Formula & Space group & Theory & Result \\
\hline
As1 Cs1 K1 P2 & #69 & HSE06 hybrid DFT & theoretical least direct gap 1.28 eV; theoretical band gap with spin-orbit coupling 1.28 eV \\
Ba3AsN & Pnma & HSE06 hybrid DFT & theoretical least direct gap 1.07 eV; theoretical band gap with spin-orbit coupling 1.03 eV \\
Fe1 I12 Y7 & #148 & HSE06 hybrid DFT & theoretical least direct gap 0.60 eV; theoretical band gap with spin-orbit coupling 0.44 eV \\
As1 K3 O3 Se1 & #11 & r2SCAN meta-GGA & theoretical least direct gap 3.39 eV \\
Ba6 Br2 I1 N3 & #164 & HSE06 hybrid DFT & theoretical least direct gap 1.91 eV; theoretical band gap with spin-orbit coupling 1.90 eV; theoretical least direct gap with spin-orbit coupling 1.90 eV \\
Lu1 Np1 O6 Ra2 & #225 & HSE06 hybrid DFT & theoretical least direct gap 3.06 eV \\
O8 Sr3 Ti2 V1 & #164 & HSE06 hybrid DFT & theoretical least direct gap 2.56 eV \\
S6 Sr1 Ta2 & #12 & HSE06 hybrid DFT & theoretical least direct gap 2.18 eV; theoretical band gap with spin-orbit coupling 1.98 eV; theoretical least direct gap with spin-orbit coupling 2.17 eV \\
ordered Cs$_{0.6}$Na$_{0.4}$Cl & #71 & HSE06 hybrid DFT & theoretical least direct gap 6.24 eV; theoretical band gap with spin-orbit coupling 6.20 eV \\
Ag1 Br5 Fr2 & #107 & r2SCAN+rVV10 & theoretical least direct gap 0.69 eV; theoretical band gap with spin-orbit coupling 0.47 eV; theoretical least direct gap with spin-orbit coupling 0.59 eV \\
Cu2 K2 Te5 & #63 & HSE06 hybrid DFT & theoretical least direct gap 0.44 eV; theoretical band gap with spin-orbit coupling 0.28 eV; theoretical least direct gap with spin-orbit coupling 0.39 eV \\
3R-zirconium dichloride & - & GW (G0W0 from r2SCAN) & theoretical least direct gap 2.07 eV; quasiparticle weight at valence top 0.74; quasiparticle weight at conduction bottom 0.74; theoretical band gap with spin-orbit coupling 1.50 eV; theoretical least direct gap with spin-orbit coupling 2.03 eV \\